KGdTe₂ [R3̄m, No. 166], (112̄0)-oriented surface, film thickness 8.9 Å | PBEsol | electron affinity 3.70 eV
Fe₃Co₂Pd [P4/mmm, No. 123] | EAM (force field) (remark: doubtful: it relaxed to a cell whose proportions differ from the given one's by over 8%) | bulk modulus 181 GPa